| crystal | space group | case | theory | remark | result |
|---|---|---|---|---|---|
| Pt(111) + 3.7 Br/nm² (adsorbed on the bare surface) | - | reaction 1/2 Br2(g) → Br(surface), periodic surface cell, 0.80 nm² in area | r²SCAN+rVV10 | this method missed its lab check; r2SCAN+rVV10's magnetism here may be an artefact | average reaction energy from zero to this coverage -1.68 eV; incremental reaction energy, averaged from 1.2 per nm² up to this coverage -1.64 eV |
| (CH₃)₂NNH₂ on CH₂CHCHCH₂-precovered Mo(110) (1.8 CH₂CHCHCH₂/nm²) | - | slab area 1.12 × 10⁻¹⁴ cm² per cell | rev-vdW-DF2 | - | net Bader charge of the adsorbate -0.03 e; adsorption-induced work function change -0.95 eV; harmonic ν_max of the adsorbate 3286 cm⁻¹ |
| Ce-alloyed polar Pca2₁ Hf₀.₅Zr₀.₅O₂ with Ce on 6.25% of cation sites | - | zero stress, one Hf₁₅Zr₁₅Ce₂O₆₄ SQS supercell, coherent switching path through the t-phase | DFT-LDA | the same calculation in r2SCAN+rVV10 missed its lab check; real films switch at far lower fields | forward intrinsic coercive field (maximum-slope estimate from the switching path) 11.8 MV/cm; intrinsic coercive field from the maximum slope of the switching path, backward 11.4 MV/cm |
| SiH₂Cl₂(a) → SiH₂Cl(a) + Cl(a) on the Rh(211) facet | - | - | harmonic transition-state theory on rev-vdW-DF2 | this method missed its lab check on barriers; a bond is so stretched that an adsorbate may be little more than its pieces; it probably has a faster way to split; the saddle is mainly another motion than the bond's breaking; further bonds break past the saddle | log₁₀(k_−1/s⁻¹), reverse step, per site with θ = 1 for each reacting adsorbate, T = 300 °C -7.5 |
| a-MoO₃ surface (4.1 OH nm⁻²) representing the native oxide of molybdenum | - | reaction Ru(dmpd)2 → C14H21Ru* + H* (by C-H scission; Ru(dmpd)2 = bis(2,4-dimethylpentadienyl)ruthenium), 1.46 nm² of surface per supercell | r²SCAN+rVV10 | not checked against measurements; one patch of a glass that a learned potential made | reaction energy from the separated reactants to the adsorbed products -0.29 eV |
| α-titanium | #194 | rhenium–vacancy pair, lowest-energy structure on the migration pathway | GGA-PBEsol | a rival form or path lies close; this method missed its lab check | minimum principal component of the elastic dipole tensor (positive = expansive) -16.7 eV; P2, elastic dipole tensor eigenvalue with P1 ≤ P2 ≤ P3 (positive for expansion) -11.6 eV; maximum eigenvalue of the elastic dipole tensor Pij (positive = expansive) 2.5 eV |
| amorphous phase of In-Ga-Zn-O with 2:2:1 cation stoichiometry | - | O atom (bonded to 2 In and 1 Ga; 2.72 Å from the defect) at interstitial H (charge -1; as H on metal; nearest metals In at 1.9 Å, In at 2.0 Å, Ga at 2.8 Å, Ga at 3.0 Å and In at 3.3 Å) | LAK on r²SCAN geometries | such values missed their lab check; a learned potential made the glass; usually not the lowest form at this charge | ¹⁷O quadrupolar coupling constant C_Q 5.78 MHz |
| polar orthorhombic (Pca21) HfO2 with La on 3.12% of the cation sites and Ta on 3.12% of the cation sites | - | stress-free, one quasi-random Hf30LaTaO64 cell, uniform polarization reversal with the polar and spacer layers swapping roles | DFT-LDA | not checked against measurements; another path to the same state is lower | transition-state energy for polarization switching, relative to the initial polar state 120.6 meV per formula unit |
| amorphous In-Ga-Zn oxide (In:Ga:Zn = 1:1:2) | - | Ga atom (bonded to 4 O; 2.70 Å from the defect) at an O vacancy holding two H (charge 0; as two H on metals; the missing O was bonded to 1 In, 1 Ga and 2 Zn; nearest metals In at 1.9 Å, Zn at 2.4 Å, Zn at 2.4 Å, Ga at 2.7 Å and Zn at 3.4 Å) | LAK on r²SCAN geometries | such values missed their lab check; a learned potential made the glass; includes a lasting rearrangement of the glass | gallium-71 quadrupolar coupling C_Q 22.2 MHz |
| LiIrSn4 | I4/mcm | r2SCAN structure | r²SCAN with spin–orbit coupling | - | a-axis ρ₀λ figure of merit in the constant-mean-free-path approximation 81.4 ×10⁻¹⁶ Ω m²; (ρ₀λ)_c, constant mean free path 27.2 ×10⁻¹⁶ Ω m²; ρλ product (constant mean free path, from the direction-averaged conductivity) 48.9 ×10⁻¹⁶ Ω m² |
| tetragonal SrTiO₃(001) (clean, TiO₂-terminated) | - | etch step *OH + *OH → *O + H2O(g) (H2O forming from OH and a neighbouring OH; once the site has reacted with 2 HF), periodic surface cell, 1.21 nm² in area | RPBE//r²SCAN+rVV10 | not checked against measurements; the initial surface may have a lower form | overall reaction energy to the desorbed products 0.55 eV; energy change of the surface reaction up to the adsorbed products, without desorption 0.63 eV |
| pristine Cu(111) | - | reaction [C8H20NSi]* + Hf(NMe2)4 → NMe2* + [C8H20NSi]Hf(NMe2)3* (Hf(NMe2)4 = tetrakis(dimethylamido)hafnium) at a full inhibitor layer of butyl(dimethylamino)dimethylsilane (bound by SiMe2(nBu)(NMe2) → SiC8H20N* + ½ H2; 1.3 per nm²), supercell area 1.48 nm², p_gas = 10 Pa | transition-state theory on optB88-vdW//r²SCAN+rVV10 | not checked against measurements; from a constrained structure, not a true saddle; the product can fall back, so it assumes a further step that takes 1 s; with estimated vibrations | log₁₀ of the net reaction rate per surface site (s⁻¹) at 150 °C, side reactions ignored -20.2; log₁₀ of the net reaction rate per surface site (s⁻¹) at 250 °C, side reactions ignored -19.8; log₁₀ of the net reaction rate per surface site (s⁻¹) at 350 °C, side reactions ignored -19.6 |
| substrate-free HfO₂ film 8 cation layers thick, cut parallel to the (100) plane of the tetragonal P42/nmc crystal | - | indexed in a 3.6 × 3.6 × 5.2 Å basis, double-sided H₂O adsorption, 5 per side per 37 Å² cell | LDA on r²SCAN+rVV10 geometries | not checked against measurements; it may have no barrier to the lower form; only metastable | excess energy over the bulk monoclinic (P21/c) polymorph and free H₂O molecules at 0 K -291.8 meV per cation |
| gas-phase dissociation HfMe → Hf + CH3 | - | - | CCSD(T)//ωB97X-D3(BJ) | not checked against measurements; an atom's spin-orbit lowering may be too small | bond dissociation energy at 0 K 2.97 eV |
| bare monoclinic ZrO2(-111) | - | ordered monolayer of the thiol C4H10S (R-SH → RS* + H*, R = butyl, H* on a surface anion), 2.25 molecules per nm², 1 per cell | rev-vdW-DF2 | this kind of calculation missed its lab check; such changes were mostly too negative | ΔΦ (vacuum level shift, no band bending) -0.63 eV |
| the gas-phase dissociation HO2⁻ → O2⁻ + H | - | parent molecule: hydroperoxyl radical | ωB97M-V//ωB97X-D3(BJ) | not checked against measurements | dissociation energy at 0 K 2.57 eV |
| gaseous Ta(NH2)5⁻ | - | doublet, anion of: pentaamidotantalum | ωB97X-D3(BJ) | - | smallest tantalum–nitrogen internuclear separation (central atom to ligand) 2.051 Å; longest centre–ligand distance r_max(Ta–N) 2.096 Å; minimum N-Ta-N angle 88 deg; largest angle subtended at Ta by two N atoms 171 deg |
| Ca,W-codoped polar orthorhombic ZrO₂ (Pca2₁) with 6.25% Ca and 6.25% W on the cation sites | - | stress-free, Zr₂₈Ca₂W₂O₆₄ SQS supercell, one configuration | r²SCAN+rVV10 | - | Q_Bader(Ca), mean 1.59 e; Q_Bader(Zr), mean 2.69 e; Q_Bader(W), mean 3.13 e; Q_Bader(O), mean -1.32 e |
| gas-phase reaction MoEt6 → MoEt5 + Et | - | - | PBE0-D3(BJ) | - | reactant Mo-C distance to the leaving group 2.197 Å; cumulative Wiberg-Mayer bond order of the leaving ligand to the remaining fragment 0.82; compliance-based force constant of the bond that breaks 148 N/m; Bader charge of the leaving ligand in the reactant -0.26 e; De to unrelaxed fragments 192 kJ/mol |
| a-InGaZnO₄ (6.9 OH/nm²) | - | reaction O-[C3H9Si]* + HfCl4 → O-HfCl3* + [C3H9Si]Cl at a full inhibitor layer of (dimethylamino)trimethylsilane (bound by SiMe3(NMe2) + H* → SiC3H9* + C2H7N; 3.4 per nm²), supercell area 1.16 nm², p_gas = 10 Pa | transition-state theory on ωB97M-V//r²SCAN+rVV10 | not checked against measurements; one patch of a glass that a learned potential made; the slab has a lower form; with estimated vibrations | lg(k/s⁻¹) for the reaction starting from the adsorbed state, 250 °C -5.7 |
| Si(001)–Si₄O₅N₂ interface | - | O atom (bonded to 2 Si at 1.64 Å with an angle of 154°; 2.6 Å from the defect's centre; 3.5 Å into the amorphous Si4O5N2 from the interface) at an O vacancy (charge 0; 4.8 Å into the amorphous Si4O5N2 from the interface) in a stack | PBEsol ΔSCF on HSE06 geometries | atoms' shifts narrowly missed their lab check; one small model of the interface | change in the same atom's O 1s binding energy on introducing the defect -0.27 eV; O 1s core-level shift in the initial-state approximation, with respect to the same atom in the absence of the defect -0.04 eV; ΔEB^final(O 1s), screening term only, vs. the same atom without the defect -0.23 eV |
| bare W(110) | - | C atom (in C2H6N; bonded to 3 H and N; one of 2 alike) of the adsorbed product of the step SiMe3* → SiMe2* + Me* (earlier: SiMe3(NMe2) dissociates at its bond to NMe2), coverage 0.88 per nm² | PBEsol ΔSCF on r²SCAN+rVV10 geometries | not checked against measurements; the product may have lower forms | C 1s core-level shift vs. C bound to 3 H and N in gas-phase DMATMS after adding the work function of the adsorbate-free surface -0.93 eV |
| an isolated pair of neutral He and Sn atoms | - | lowest electronic state found, the interaction energy over the bare nuclei's repulsion | scalar-relativistic r²SCAN | not checked against measurements | ratio of the interatomic potential to the unscreened nuclear Coulomb repulsion at 1.4 Å 0.00400; ratio of the interatomic potential to the unscreened nuclear Coulomb repulsion at 1.5 Å 0.00287; ratio of the interatomic potential to the unscreened nuclear Coulomb repulsion at 1.6 Å 0.00206; ratio of the interatomic potential to the unscreened nuclear Coulomb repulsion at 1.8 Å 0.00107; ratio of the interatomic potential to the unscreened nuclear Coulomb repulsion at 2 Å 0.000558; ratio of the interatomic potential to the unscreened nuclear Coulomb repulsion at 2.2 Å 0.000285 |
| NaCl-type Al₀.₆₇Sc₀.₃₃N with Y substituting 12.5% of the cations | - | stress-free, Al₂₆Sc₁₆Y₆N₄₈ SQS supercell, one configuration | r²SCAN+rVV10 | - | N effective coordination number 5.4; mean N bond length 2.132 Å |